DFT results

ordered Ga<sub>0.5</sub>Al<sub>0.5</sub>N [Pmn2<sub>1</sub>, No. 31] by SevenNet-l3i5 (machine-learned potential) → V/N 11 Å³ per atom
GaAlS3 [Cm] by DFT-PBEsol → crystallographic density D<sub>x</sub> 3.409 g/cm³, average nearest-neighbor distance 2.290 Å, a-axis length 15.35 Å, length of lattice vector b 3.607 Å, lattice parameter c 6.965 Å, interaxial angle β in the conventional cell 102.9 degrees
Al2PAs [P3m1], -0.75% biaxial strain in the (0001) plane by DFT-PBEsol → V/N 21 Å³ per atom
CdCl<sub>2</sub> [R-3m, No. 166], sheared by +3% between the [1-100] and [0001] axes by r2SCAN+D3(BJ) → lowest optical phonon frequency at Γ (imaginary shown as negative) 133.8 cm-1
Co<sub>4</sub>V<sub>2</sub>TiZrSi<sub>4</sub> [Pm, No. 6], (001) plane strained biaxially by -2% by PET-OMat-S (machine-learned potential) → V/N 13 Å³ per atom
β-H<sub>2</sub>CdO<sub>2</sub>, (0001) plane strained biaxially by +1% by PBE+D3(BJ) → strain energy E<sub>s</sub> 0.801 meV atom⁻¹, mean in-plane stress (negative in compression) 1.413 GPa
Zn<sub>2</sub>PI [R3m, No. 160] by DFT-PBEsol → calculated minimum direct band gap 0.785 eV
ZrHfBr<sub>3</sub>Cl<sub>3</sub> [P31m, No. 157], at 1.5 GPa by DFT (LDA) (remark: doubtful: the average over energy may be far from the value at the Fermi level itself, and can even change the other way) → electronic density of states near the Fermi level (within about 0.2 eV) 0.345 states/eV per atom
corundum-type Cr<sub>2</sub>O<sub>3</sub>, under biaxial strain of -3% in the (0001) plane, other dimensions fixed by DFT-PBEsol → magnetization M 0.0 μB per atom
GeSiO4 [Cmmm] by PW91 → electron effective mass m* 0.32 m₀
ordered GaSe<sub>0.5</sub>S<sub>0.5</sub> [P6<sub>3</sub>mc, No. 186] by LAK → calculated E<sub>gap</sub> 1.8 eV
AlN, at 12 GPa by DFT-PBE → total (electronic + ionic) dielectric constant 8 [experiment: AlN (P63mc) at ambient pressure: static permittivity 8.7 (at 10 GHz)]
TiSiO<sub>4</sub> [Fmmm, No. 69] by SevenNet-0 (machine-learned potential) → lowest optical phonon frequency at Γ (imaginary shown as negative) -82.29 cm-1
Si<sub>6</sub>GeC<sub>5</sub> [P31m, No. 157], uniaxially strained by -1.5% along [11-20] by PBE0@PBE → calculated E<sub>gap</sub> 2.8 eV
ordered InP<sub>0.5</sub>As<sub>0.5</sub> [P-4m2, No. 115] by hybrid DFT (HSE06) → calculated minimum direct band gap 0.426 eV
2H delafossite AlCuO<sub>2</sub>, under biaxial strain of -3.6% in the (0001) plane, other dimensions fixed by rigid-ion Morse (force field) → strain energy E<sub>s</sub> 34.59 meV atom⁻¹, mean in-plane stress (negative in compression) -16.99 GPa